Simulation summary

r2SCAN+SOC run on Ag4SnSb (P4/mmm, tetragonal) finished: formation energy = 0.1 eV per atom
LDA run on CaNi2LiZn2 (P-3m1) (remark: doubtful: it includes the strain energy of another functional's geometry) finished: formation energy = -0.1 eV per atom
HSE06 run on thoreaulite (SnTa2O6) finished: formation energy = -2.6 eV per atom
N12 run on Ca3Se2Te (P-3m1) finished: formation energy = -1.7 eV per atom